Fe2OSe (space group Cmmm) | r2SCAN (remark: doubtful: it includes the strain energy of another functional's geometry) | E$_{form}$: -0.71 eV atom⁻¹
MnZn (space group Pm-3m) | PBEsol | E$_{form}$: 0.10 eV atom⁻¹
InAl$_{2}$BSb$_{4}$ (space group P3m1) | LDA | E$_{form}$: 0.15 eV atom⁻¹
ScLuO$_{3}$ (space group R$\bar{3}$c) | PBEsol | E$_{form}$: -3.39 eV atom⁻¹
CoNiSi$_{4}$ (space group R$\bar{3}$m) | PET-OMat-S (machine-learned potential) | E$_{form}$: -0.42 eV atom⁻¹
MoIr (space group R$\bar{3}$m) | MACE-MPA-0 (machine-learned potential) | E$_{form}$: -0.10 eV atom⁻¹
Sc$_{3}$InGaN$_{5}$ (space group R3m) | r²SCAN+rVV10 | E$_{form}$: -1.38 eV atom⁻¹
ordered PtSi$_{0.25}$Ge$_{0.75}$ (space group R3) | r²SCAN+rVV10 (remark: doubtful: it includes the strain energy of another functional's geometry) | E$_{form}$: -0.35 eV atom⁻¹
KBiHf$_{2}$O$_{6}$ (space group Fm$\bar{3}$m) | PBE | E$_{form}$: -2.47 eV atom⁻¹
L12-ordered Au$_{3}$Cu | optB88-vdW | E$_{form}$: -0.03 eV atom⁻¹; vs measured: Au3Cu (phase not stated): formation enthalpy = -16.1 kJ/mol, or -0.0417 eV/atom (298 K)
ordered Mg$_{0.4}$Zn$_{0.6}$O (space group R3m) | MACE-MPA-0 (machine-learned potential) | E$_{form}$: -2.04 eV atom⁻¹
zinc-blende BeS (space group F-43m) | PET-OMAD-S (machine-learned potential) | E$_{form}$: -1.11 eV atom⁻¹; vs measured: formation enthalpy = -55.8 kcal/mol (298 K)
ordered GaP$_{0.5}$As$_{0.5}$ (space group Cm) | PBEsol | E$_{form}$: -0.35 eV atom⁻¹
Hf$_{2}$WVO$_{8}$ (space group Cmmm) | optB88-vdW (remark: doubtful: it includes the strain energy of another functional's geometry) | E$_{form}$: -3.08 eV atom⁻¹
ZrSnSe4 (space group P-3m1) | LDA (remark: doubtful: it includes the strain energy of another functional's geometry) | E$_{form}$: -0.82 eV atom⁻¹
B2 TiAl | WC (remark: doubtful: it includes the strain energy of another functional's geometry) | E$_{form}$: -0.27 eV atom⁻¹; vs measured: TiAl (P4/mmm): formation enthalpy = -73 kJ/mol (from fcc Al and alpha-Ti)